* fluorinated α-Al₂O₃(0001), θ(F) = 10.2 nm⁻², ligand transfer F* + GeCl4 → Cl* + GeFCl3, which hands Cl to a top Al atom (originally bonded to 2 O and 2 F), 1.37 nm² cell: r2SCAN+rVV10 (remark: the starting site has a lower form) d(Cl–Al) of the new bond in the product 2.06 Å